Calculated properties

rock-salt MgS (space group Fm-3m), +1.5% biaxial strain in the (111) plane; PBEsol; mean electronic relative permittivity 5.484; long-wavelength refractive index (mean over directions) 2.342; birefringence (extraordinary less ordinary index) -0.009 [measured: unstrained MgS (B1, Fm-3m): refractive index = 2.271 (at 589 nm); unstrained MgS (rock-salt, Fm-3m): electronic permittivity = 5.11]
Co₆MoTa (space group P4/mmm); EAM (force field); volume 12.3 Å³ per atom
NbZrPbBaO₆ (space group Pmm2); PBEsol; volume 14.0 Å³ per atom
ZnNi₂Ca₂ (space group C2/c); PBE; energy of formation -0.25 eV per atom